DFT results

* RbMg4Bi3 (P4/mmm): r2SCAN magnetization M 0.00 μB/atom
* monoclinic Co₂CuO₅Si (C2/m): r²SCAN+U magnetization M 0.00 μB/atom
* rhombohedral Ca₄STe₃ (R3m): r²SCAN+rVV10 magnetization M 0.00 μB/atom
* tetragonal ThSiO₄ (thorium orthosilicate) (I4₁/amd): r2SCAN magnetization M 0.00 μB/atom
* Sr5Nb4O15 (P-3c1): r²SCANh magnetization M 0.00 μB/atom
* rhombohedral Ag₃Al₄ (R3̄m): r²SCAN+D4 magnetization M 0.00 μB/atom
* triclinic CrO₆Zr₂ (P1̄): r²SCAN+U magnetization M 0.22 μB/atom
* cubic CaGdHg₂ (Fm3̄m): r2SCAN magnetization M 0.00 μB/atom
* Mn3O4 (I41/amd): r²SCAN+U magnetization M 0.00 μB/atom; vs lab value: saturation moment per atom 0.264 μB (body-centred tetragonal)
* rhombohedral FN₂Na₂ (R3̄m): r2SCAN magnetization M 0.00 μB/atom
* tetragonal BCa₃N₃ (P4/mmm): r²SCAN+rVV10 magnetization M 0.00 μB/atom
* trigonal GeNi₂Zn₂ (P3̄m1): r2SCAN magnetization M 0.00 μB/atom
* tetragonal AsMgNa (P4/nmm): r2SCAN magnetization M 0.00 μB/atom
* cubic Ca₂NiO₆W (Fm3̄m): r²SCAN+U magnetization M 0.00 μB/atom
* monoclinic Ba₆O₅ (C2/m): r2SCAN (remark: the magnetic order is undecided) magnetization M 0.09 μB/atom
* rhombohedral CrMn₃Se₆ (R3̄): r2SCAN magnetization M 1.50 μB/atom
* monoclinic AgLi₃Mg₈ (C2/m): r2SCAN magnetization M 0.00 μB/atom
* trigonal OPb₂Ti₆ (P3̄m1): r2SCAN (remark: the magnetic order is undecided) magnetization M 0.00 μB/atom
* TlCr2Te4 (C2/m): r²SCAN+rVV10 (remark: the magnetic order is undecided) magnetization M 0.79 μB/atom
* cubic Ca₃Co₄Ge₄ (I4̄3m): r2SCAN magnetization M 0.00 μB/atom
* orthorhombic CaCd₃O₄ (Cmmm): r2SCAN magnetization M 0.00 μB/atom
* tetragonal C₆N₄ (TCNE) (P4₂/mnm): HSE06 magnetization M 0.00 μB/atom
* monoclinic Cl₄Cs₂F₂Ta (C2/m): r²SCAN+rVV10 magnetization M 0.00 μB/atom
* orthorhombic B₂TiV (Amm2): r2SCAN magnetization M 0.00 μB/atom